Computed values

Formula  Case  Functional  Remark  Result
film of MnIr(112) [P4/mmm] on SrCN2(01-12) [R-3m]  -  r2SCAN+rVV10 with HSE06 band edges  this method failed a lab check: a barrier's change between two metals on one substrate  n-type Schottky barrier 1.99 eV; p-type Schottky barrier 2.41 eV
Fd-3m LaMg2(111) on Pnma Sr2Si(100)  -  r2SCAN+rVV10 with HSE06 band edges  this method failed a lab check: a barrier's change between two metals on one substrate  n-type Schottky barrier 0.03 eV; p-type Schottky barrier 0.76 eV
1L-Sb2Te3 contacted by PtTe2  -  r2SCAN+rVV10 with HSE06 band edges  this method failed a lab check: a barrier's change between two contacts, against spectra  n-type Schottky barrier -0.071 eV; p-type Schottky barrier 0.805 eV
film of NiS(02-21) [R3m] on CdTe(110) [F-43m]  -  r2SCAN+rVV10 with HSE06 band edges  this method failed a lab check: a barrier's change between two metals on one substrate  n-type Schottky barrier 0.60 eV; p-type Schottky barrier 0.69 eV
1L-h-BN contacted by NbC(100)  -  r2SCAN+rVV10 with HSE06 band edges  -  n-type Schottky barrier 2.144 eV; p-type Schottky barrier 3.477 eV
LaTe on AlN(10-10)  -  r2SCAN with HSE06 band edges  this method failed its lab check  n-type Schottky barrier 2.08 eV; p-type Schottky barrier 3.53 eV
1L-PdSe2 contacted by Sb(01-12)  -  r2SCAN+rVV10 with HSE06 band edges  this method failed a lab check: a barrier's change between two contacts, against spectra  n-type Schottky barrier 0.752 eV; p-type Schottky barrier 1.493 eV
film of TiIr3(100) [Pm-3m] on ZrO2(100) [P42/nmc]  -  r2SCAN+rVV10 with HSE06 band edges  this method failed a lab check: a barrier's change between two metals on one substrate  n-type Schottky barrier 1.62 eV; p-type Schottky barrier 4.07 eV
film of TiN(100) [Fm-3m] on BaHfN2(001) [P4/nmm]  -  r2SCAN+rVV10 with HSE06 band edges  this method failed a lab check: a barrier's change between two metals on one substrate  n-type Schottky barrier -0.41 eV; p-type Schottky barrier 2.55 eV
Pd(001)/GaN(0001) interface with Se on the N site  areal density 1.42 × 10¹⁴ cm⁻²  r²SCAN  the cell has a built-in field; a lone dopant may differ; an idealized interface; this method failed its lab check on Si and Ge  ΦBn 1.16 eV; barrier height for hole injection from the contact 1.19 eV
film of ScNi2(111) [Fd-3m] on NaNO3(0001) [R-3c]  -  r2SCAN+rVV10 with HSE06 band edges  this method failed a lab check: a barrier's change between two metals on one substrate  n-type Schottky barrier 0.86 eV; p-type Schottky barrier 4.28 eV
RhTe/SiGe(001) interface  -  r2SCAN with HSE06 band edges  this method failed its lab check  n-type Schottky barrier 0.77 eV; p-type Schottky barrier 0.27 eV